Calculated properties

| Formula | Symmetry | Method | N(E) within ~0.2 eV of EF [states/eV per atom] |
|---|---|---|---|
| LuTiSi (lutetium titanium silicide) | P4/nmm | LDA | 0.915 |